DFT results

Task: estimate the SevenNet-0 (machine-learned potential) result for GeSi2 [P-3m1] (+1% (0001) biaxial strain).
Answer: softest optical mode frequency at q = 0 (negative if unstable) 77.31 cm^-1

Q: What does GFN1-xTB (tight binding) give for ordered PbS0.25Se0.25Te0.5 [Pmm2]?
A: The volume per atom is 27.3 Å^3/atom.